{"formula": "ordered Zn₀.₇₅Cd₀.₂₅Se", "sg": "P4̄3m, No. 215", "xc": "PET-OMAD-S (machine-learned potential)", "volume [Å³ per atom]": 23.7}